Within ωB97X-D3(BJ), the reactant complex of the gas-phase oxidative addition RhCl(CO)2 + H2S → RhH(SH)Cl(CO)2 (singlet) is found to have a scissile S–H bond distance of 1.35 Å, a sulfur-hydrogen bond order from Mayer analysis for the bond that the reaction breaks of 0.94, a Rh-S internuclear distance for the bond formed in going from reactants to products of 2.39 Å, a rhodium-sulfur bond order from Mayer analysis for the bond that the reaction forms of 0.56, a Rh-H internuclear distance for the bond formed in going from reactants to products of 2.85 Å and a rhodium-hydrogen bond order from Mayer analysis for the bond that the reaction forms of 0.00. the RhCl₃···H₂S precursor complex on the gas-phase oxidative-addition pathway to RhH(SH)Cl₃ (singlet) was studied in ωB97X-D3(BJ), where its scissile S–H bond distance equals 1.35 Å, its sulfur-hydrogen bond order from Mayer analysis for the bond that the reaction breaks equals 0.94, its Rh-S internuclear distance for the bond formed in going from reactants to products equals 2.18 Å, its rhodium-sulfur bond order from Mayer analysis for the bond that the reaction forms equals 0.97, its Rh-H internuclear distance for the bond formed in going from reactants to products equals 2.78 Å and its rhodium-hydrogen bond order from Mayer analysis for the bond that the reaction forms equals 0.00.